{"compound": "Nb3MoO8", "system": "nanosheet", "method": "PBEsol", "⟨d_NN⟩ [Å]": 2.043, "z_max − z_min of the atomic positions [Å]": 2.370, "lattice parameter a [Å]": 5.826, "average distance d_avg from Mo to the 6 nearest atoms [Å]": 2.042, "average distance d_avg from Nb to the 6 nearest atoms [Å]": 2.057}